First-principles data

formula & system & theory & remark & result \\
\hline
aqueous oxidation of the Si-H bond of Si-H on the dimer of a nine-atom cage cut from Si(100) and capped with H (a cluster model of silicon) by HO2⁻ & 3 additional explicit water molecules, 1 M etchant, stepwise oxidation & LC-ωPBE-D3(BJ)/SMD//B3LYP-D4 & this method missed its lab check & ΔG‡ at 25 °C (maximum rise in G from the reactants or any prior minimum) 114.4 kJ/mol; base-10 logarithm of the per-bond Eyring rate in s⁻¹ at 25 °C and an etchant concentration of 1 mol L⁻¹ -7.3 \\
acid attack by aqueous H3O⁺ on the silicon nitride model cluster SiF3-NH2 with hydrolysis of its Si–N bond & 3 additional explicit waters, etchant concentration 1 mol/L, associative mechanism, alternative to the lowest-energy path located & DLPNO-CCSD(T)/CBS//B3LYP-D4 plus ωB97M-V/SMD solvation & this method missed its lab check; rough, as a constrained structure stands in for a saddle; a structure keeps a stray imaginary mode; probably too high, as the hydronium must stay beside the bond; ωB97M-V's Si-N barriers are far below those from measured etch rates & ΔG‡ at 25 °C (maximum rise in G from the reactants or any prior minimum) 56.4 kJ/mol \\
wet-etch step in which HF in water breaks the Si-O bond of the SiO2 cluster model Si(OSiH3)2(OH)-OSiH3 & 3 additional explicit water molecules, 1 M etchant, associative mechanism & DLPNO-CCSD(T)/CBS//B3LYP-D4 plus ωB97M-V/SMD solvation & this method missed its lab check & ΔG‡ at 25 °C (maximum rise in G from the reactants or any prior minimum) 72.9 kJ/mol; base-10 logarithm of the per-bond Eyring rate in s⁻¹ at 25 °C and an etchant concentration of 1 mol L⁻¹ 0.0 \\
oxidation by H2O2 in water of the Ge–Si bond in SiGe under native oxide (modeled as a Ge(OSiH3)(SiH3)2-SiH3 cluster) & 3 addl. explicit H2O, 1 M etchant, alt. path (not lowest found), stepwise oxidation & r²SCAN-D4/SMD//B3LYP-D4 & this method missed its lab check; ωB97M-V's barriers for Ge and SiGe are far above those from measured etch rates & ΔG‡ at 25 °C (maximum rise in G from the reactants or any prior minimum) 79.5 kJ/mol \\
aqueous oxidation of the Si-H bond of Si(OSiH3)3-H (a cluster model of silicon's native oxide) by peracetic acid & 3 additional explicit water molecules, 1 M etchant, stepwise oxidation & r²SCAN-D4/SMD//B3LYP-D4 & this method missed its lab check & ΔG‡ at 25 °C (maximum rise in G from the reactants or any prior minimum) 62.4 kJ/mol; base-10 logarithm of the per-bond Eyring rate in s⁻¹ at 25 °C and an etchant concentration of 1 mol L⁻¹ 1.9 \\
W-O bond breaking by F⁻(aq) in WO3 modeled as a WO2(OH)-OWO2OH cluster & 3 additional explicit water molecules, 1 M etchant, pathway in which the metal first binds the incoming group & LC-ωPBE-D3(BJ)/SMD//B3LYP-D4 & this method missed its lab check; the metal has fewer neighbors than in many solids, so may react far more easily than its film; the metal may hold too few waters; ωB97M-V's barriers on metals are below measured ones; forms with a further bridge, which can be much lower, were left out & ΔG‡ at 25 °C (maximum rise in G from the reactants or any prior minimum) 38.6 kJ/mol; base-10 logarithm of the per-bond Eyring rate in s⁻¹ at 25 °C and an etchant concentration of 1 mol L⁻¹ 6.0 \\
the aqueous cleavage of the Si-Si bond of Si(SiH3)(CH3)(OH)-SiH3 (a cluster model of silicon with carbon) by HF2⁻ & 3 further explicit waters, etchant at 1 mol/L, associative path & r²SCAN-D4/SMD//B3LYP-D4 & this method missed its lab check & ΔG‡ at 25 °C (maximum rise in G from the reactants or any prior minimum) 66.4 kJ/mol; base-10 logarithm of the per-bond Eyring rate in s⁻¹ at 25 °C and an etchant concentration of 1 mol L⁻¹ 1.2 \\
aqueous cleavage of the Ga-O bond of Ga(OH)2(H2O)-OZn(OH)(H2O)2 (a cluster model of an oxide of In, Ga, Zn or Sn, such as IGZO or ITO) by HF2⁻ & 3 additional explicit water molecules, 1 M etchant, pathway in which the metal first binds the incoming group & ωB97M-V/SMD//B3LYP-D4 & this method missed its lab check; the metal has fewer neighbors than in many solids, so may react far more easily than its film; the metal may hold too few waters; ωB97M-V's barriers on metals are below measured ones; forms with a further bridge, which can be much lower, were left out & Gibbs energy of activation at 25 °C taken as the largest increase from the reactants or any preceding minimum on or off the reaction path 28.2 kJ/mol; base-10 logarithm of the per-bond Eyring rate in s⁻¹ at 25 °C and an etchant concentration of 1 mol L⁻¹ 7.9 \\
aqueous cleavage of the Si-F bond of Si(OH)3-F by water (helped by NH4⁺) & 3 additional explicit waters, etchant concentration 1 mol/L, associative mechanism, alternative to the lowest-energy path located & ωB97M-V/C-PCM//B3LYP-D4 & this method missed its lab check & ΔG‡ at 25 °C (maximum rise in G from the reactants or any prior minimum) 98.3 kJ/mol \\
wet-chemical oxidation of silicon by an aqueous NH3/H2O2 mixture as modeled at the Si-Si bond of the Si(OH)3-SiH3 cluster & 3 more explicit waters, c(etchant) = 1 mol/L, etchant preassembled, oxidation in multiple steps & r²SCAN-D4/SMD//B3LYP-D4 & this method missed its lab check & ΔG‡ at 25 °C (maximum rise in G from the reactants or any prior minimum) 41.0 kJ/mol; per-bond log10 TST rate (rate in s⁻¹) for 1 M preassociated etchant at T = 25 °C 5.6 \\
SiF3-OSiH3 + HF2⁻ + NH4⁺ reaction (aqueous, Si-O cleavage, SiO2 cluster model) & 3 extra explicit H2O, [preassociated etchant] = 1 M, associative alternative to the lowest-energy path found & PBE0-D3(BJ)/SMD//B3LYP-D4 & this method missed its lab check & ΔG‡ at 25 °C (maximum rise in G from the reactants or any prior minimum) 29.1 kJ/mol \\
hydrolytic cleavage of Si(CH3)3-OSiH3 (model cluster for low-k SiOCH) at its Si–O bond with the aid of H2SO4 in aqueous medium & with 3 extra water molecules treated explicitly, 1 mol L⁻¹ preassembled etchant, via an associative pathway & r²SCAN-D4/SMD//B3LYP-D4 & this method missed its lab check & ΔG‡ at 25 °C (maximum rise in G from the reactants or any prior minimum) 95.7 kJ/mol; per-bond log10 TST rate (rate in s⁻¹) for 1 M preassociated etchant at T = 25 °C -4.0 \\
the aqueous cleavage of the Si-H bond of Si(OSiH3)2(SiH3)-H (a cluster model of silicon's native oxide) by HF & 3 further explicit waters, etchant at 1 mol/L, associative path & ωB97M-V/C-PCM//B3LYP-D4 & this method missed its lab check & ΔG‡ at 25 °C (maximum rise in G from the reactants or any prior minimum) 85.1 kJ/mol; base-10 logarithm of the per-bond Eyring rate in s⁻¹ at 25 °C and an etchant concentration of 1 mol L⁻¹ -2.1 \\
hydrolysis by H2O(l) of the Si–N linkage in hydrogen-rich nitride or polysilazane modeled as the SiH3-NHSiH3 cluster & neat H₂O, associative path, 3 added explicit H₂O & ωB97M-V/C-PCM//B3LYP-D4 & this method missed its lab check; ωB97M-V's Si-N barriers are far below those from measured etch rates & ΔG‡ at 25 °C (maximum rise in G from the reactants or any prior minimum) 102.5 kJ/mol; base-10 logarithm of the per-bond Eyring rate (s⁻¹) in neat water at 25 °C -5.2 \\
wet-etch step in which HBr in water breaks the Al-Sb bond of the AlSb cluster model Al(OH)2(H2O)-SbH2 & 3 additional explicit water molecules, 1 M preassociated etchant, incoming ligand binds to the metal first & r²SCAN-D4/SMD//B3LYP-D4 & this method missed its lab check; the metal has fewer neighbors than in many solids, so may react far more easily than its film; the metal may hold too few waters; ωB97M-V's barriers on metals are below measured ones & ΔG‡ at 25 °C (maximum rise in G from the reactants or any prior minimum) 43.4 kJ/mol; per-bond log10 TST rate (rate in s⁻¹) for 1 M preassociated etchant at T = 25 °C 5.2 \\
aqueous cleavage of the Si-O bond of Si(OH)2(O⁻)-OSiH3 (a cluster model of SiO2 in an alkali) by H3PO4 & 3 additional explicit water molecules, 1 M etchant, associative mechanism & ωB97M-V/C-PCM//B3LYP-D4 & this method missed its lab check & ΔG‡ at 25 °C (maximum rise in G from the reactants or any prior minimum) 68.6 kJ/mol; base-10 logarithm of the per-bond Eyring rate in s⁻¹ at 25 °C and an etchant concentration of 1 mol L⁻¹ 0.8 \\
aqueous-phase Si–N bond breaking by H3PO4 in silicon nitride modeled by the Si(NH2)2F-NHSiH3 cluster & 4 additional explicit water molecules, 1 M etchant, associative mechanism & PBE0-D3(BJ)/SMD//B3LYP-D4 & this method missed its lab check; probably overstates the barrier, as another protonated group would leave first; ωB97M-V's Si-N barriers are far below those from measured etch rates & ΔG‡ at 25 °C (maximum rise in G from the reactants or any prior minimum) 38.2 kJ/mol; base-10 logarithm of the per-bond Eyring rate in s⁻¹ at 25 °C and an etchant concentration of 1 mol L⁻¹ 6.1 \\
the aqueous cleavage of the In-O bond of In(OH)2(H2O)-OSn(OH)3 (a cluster model of an oxide of In, Ga, Zn or Sn, such as IGZO or ITO) by HF & 3 further explicit waters, etchant at 1 mol/L, a path on which the metal first binds the new group & PBE0-D3(BJ)/SMD//B3LYP-D4 & this method missed its lab check; the metal has fewer neighbors than in many solids, so may react far more easily than its film; the metal may hold too few waters; ωB97M-V's barriers on metals are below measured ones; forms with a further bridge, which can be much lower, were left out & ΔG‡ at 25 °C (maximum rise in G from the reactants or any prior minimum) 43.1 kJ/mol; base-10 logarithm of the per-bond Eyring rate in s⁻¹ at 25 °C and an etchant concentration of 1 mol L⁻¹ 5.2 \\
aqueous Si(OSiH3)3-NHSiH3 + HF + H3O⁺ reaction (Si–N cleavage, silicon oxynitride cluster model) & with 3 extra water molecules treated explicitly, 1 mol L⁻¹ preassembled etchant, via an associative pathway & LC-ωPBE-D3(BJ)/SMD//B3LYP-D4 & this method missed its lab check; ωB97M-V's Si-N barriers are far below those from measured etch rates & ΔG‡ at 25 °C (maximum rise in G from the reactants or any prior minimum) 36.7 kJ/mol; per-bond log10 TST rate (rate in s⁻¹) for 1 M preassociated etchant at T = 25 °C 6.4 \\
the aqueous cleavage of the Si-O bond of SiH2(SiH3)-OH (a cluster model of silicon) by HF with H3O⁺ & 3 further explicit waters, etchant at 1 mol/L, its parts already together, associative path & LC-ωPBE-D3(BJ)/SMD//B3LYP-D4 & this method missed its lab check & ΔG‡ at 25 °C (maximum rise in G from the reactants or any prior minimum) 45.9 kJ/mol; per-bond log10 TST rate (rate in s⁻¹) for 1 M preassociated etchant at T = 25 °C 4.8 \\
Ge–O bond cleavage in GeCl(OH)2-OGeH3 (a cluster model of GeO2) by OH⁻ in aqueous solution & 3 additional explicit water molecules, 1 M etchant, associative mechanism & LC-ωPBE-D3(BJ)/SMD//B3LYP-D4 & this method missed its lab check & ΔG‡ at 25 °C (maximum rise in G from the reactants or any prior minimum) 58.4 kJ/mol; base-10 logarithm of the per-bond Eyring rate in s⁻¹ at 25 °C and an etchant concentration of 1 mol L⁻¹ 2.6 \\
wet-etch step in which HF in water breaks the Si-O bond of the SiO2 cluster model Si(OSiH3)2F-OSiH3 & 3 additional explicit waters, etchant concentration 1 mol/L, associative mechanism, alternative to the lowest-energy path located & ωB97M-V/C-PCM//B3LYP-D4 & this method missed its lab check & ΔG‡ at 25 °C (maximum rise in G from the reactants or any prior minimum) 52.9 kJ/mol \\
the aqueous oxidation of the Si-Ge bond of Si(GeH3)(OH)2-GeH3 (a cluster model of SiGe) by H2O2 with HF & 3 further explicit waters, etchant at 1 mol/L, its parts already together, multistep oxidation & PBE0-D3(BJ)/SMD//B3LYP-D4 & this method missed its lab check; ωB97M-V's barriers for Ge and SiGe are far above those from measured etch rates & ΔG‡ at 25 °C (maximum rise in G from the reactants or any prior minimum) 77.9 kJ/mol; per-bond log10 TST rate (rate in s⁻¹) for 1 M preassociated etchant at T = 25 °C -0.9 \\
reaction in which H2O2 oxidizes the Si-Si bond of the silicon model cluster Si(SiH3)2(OH)-SiH3 in water & 3 additional explicit water molecules, 1 M etchant, stepwise oxidation & LC-ωPBE-D3(BJ)/SMD//B3LYP-D4 & this method missed its lab check & ΔG‡ at 25 °C (maximum rise in G from the reactants or any prior minimum) 119.0 kJ/mol; base-10 logarithm of the per-bond Eyring rate in s⁻¹ at 25 °C and an etchant concentration of 1 mol L⁻¹ -8.1 \\
wet-chemical oxidation of silicon by an aqueous NH3/H2O2 mixture as modeled at the Si-Si bond of the SiH2(SiH3)-SiH3 cluster & 3 more explicit waters, c(etchant) = 1 mol/L, etchant preassembled, oxidation in multiple steps & LC-ωPBE-D3(BJ)/SMD//B3LYP-D4 & this method missed its lab check & ΔG‡ at 25 °C (maximum rise in G from the reactants or any prior minimum) 106.4 kJ/mol; per-bond log10 TST rate (rate in s⁻¹) for 1 M preassociated etchant at T = 25 °C -5.8 \\
aqueous cleavage of the Ga-O bond of Ga(OH)2(H2O)-OSn(OH)3 (a cluster model of an oxide of In, Ga, Zn or Sn, such as IGZO or ITO) by oxalic acid & 3 additional explicit water molecules, 1 M etchant, pathway in which the metal first binds the incoming group & PBE0-D3(BJ)/SMD//B3LYP-D4 & this method missed its lab check; the metal has fewer neighbors than in many solids, so may react far more easily than its film; the metal may hold too few waters; ωB97M-V's barriers on metals are below measured ones; forms with a further bridge, which can be much lower, were left out & ΔG‡ at 25 °C (maximum rise in G from the reactants or any prior minimum) 55.6 kJ/mol; base-10 logarithm of the per-bond Eyring rate in s⁻¹ at 25 °C and an etchant concentration of 1 mol L⁻¹ 3.1 \\
aqueous cleavage of the Si-B bond of SiH2(OH)-BH3⁻ (a cluster model of boron-doped silicon) by water & extra explicit H2O: 3, medium: pure water, mechanism: direct with no adduct, not the lowest path found & ωB97M-V/C-PCM//B3LYP-D4 & this method missed its lab check & ΔG‡ at 25 °C (maximum rise in G from the reactants or any prior minimum) 141.5 kJ/mol \\
the aqueous cleavage of the Ga-N bond of [Ga(OH)3-NH2]⁻ (a cluster model of GaN in an alkali) by acid hydrolysis with H3O⁺ & 3 further explicit waters, etchant at 1 mol/L, hydrolysis & r²SCAN-D4/SMD//B3LYP-D4 & this method missed its lab check; the metal has fewer neighbors than in many solids, so may react far more easily than its film; the metal may hold too few waters; ωB97M-V's barriers on metals are below measured ones & ΔG‡ at 25 °C (maximum rise in G from the reactants or any prior minimum) 36.5 kJ/mol; base-10 logarithm of the per-bond Eyring rate in s⁻¹ at 25 °C and an etchant concentration of 1 mol L⁻¹ 6.4 \\
Si(OSiH3)2F-OSiH3 + OH⁻ + N(CH3)4⁺ reaction (aqueous, Si-O cleavage, SiO2 cluster model) & with 3 extra water molecules treated explicitly, 1 mol L⁻¹ preassembled etchant, via an associative pathway & LC-ωPBE-D3(BJ)/SMD//B3LYP-D4 & this method missed its lab check & ΔG‡ at 25 °C (maximum rise in G from the reactants or any prior minimum) 47.2 kJ/mol; per-bond log10 TST rate (rate in s⁻¹) for 1 M preassociated etchant at T = 25 °C 4.5 \\
the aqueous cleavage of the Si-Si bond of Si(BH3⁻)(SiH3)(OH)-SiH3 (a cluster model of silicon with boron) by HF2⁻ & 3 further explicit waters, etchant at 1 mol/L, direct path with no adduct & DLPNO-CCSD(T)/CBS//B3LYP-D4 plus ωB97M-V/SMD solvation & this method missed its lab check; continuum solvation is poor at so high a charge & ΔG‡ at 25 °C (maximum rise in G from the reactants or any prior minimum) 95.1 kJ/mol; base-10 logarithm of the per-bond Eyring rate in s⁻¹ at 25 °C and an etchant concentration of 1 mol L⁻¹ -3.9 \\
Si–O bond cleavage in Si(OH)3-OSiH3 (SiO2 cluster model) by HF with HCl in aqueous solution & 3 extra explicit H2O, [preassociated etchant] = 1 M, associative alternative to the lowest-energy path found & DLPNO-CCSD(T)/CBS//B3LYP-D4 plus ωB97M-V/SMD solvation & this method missed its lab check & ΔG‡ at 25 °C (maximum rise in G from the reactants or any prior minimum) 67.3 kJ/mol \\
aqueous-phase hydrolysis of the B-N linkage by water in the B(OH)2-NHSiH3 cluster representing SiBN & neat H₂O, associative path, 3 added explicit H₂O & r²SCAN-D4/SMD//B3LYP-D4 & this method missed its lab check & ΔG‡ at 25 °C (maximum rise in G from the reactants or any prior minimum) 64.1 kJ/mol; base-10 logarithm of the per-bond Eyring rate (s⁻¹) in neat water at 25 °C 1.6 \\